Computed values

When MgTiWO6 in R3, rhombohedral is calculated with r²SCAN, for one domain at 0 K, the magnitude of the longitudinal piezoelectric coefficient d33 along c is 9.4 pC/N.
We ran r²SCAN on Ta5Ir3O in P63/mcm and found that its calculated band gap Eg is 0.00 eV.
When Li4NiPdCu2H12 in R-3m, rhombohedral is calculated with r²SCAN, the V/N is 7.5 A^3/atom.
When the (112) surface of BaAlGe3 in I4mm is calculated with GGA-PBEsol, the surface energy σ is 0.65 J/m2.